Q: What does DFT-PBEsol give for CuCo3Pt2 (space group P2/m)?
A: The average nearest-neighbor distance at the 12-coordinate Cu site is 2.574 Å.

Task: estimate the DFT-r2SCAN result for MoCu (space group P2₁/m).
Answer: average nearest-neighbor distance at the 12-coordinate Cu site 2.698 Å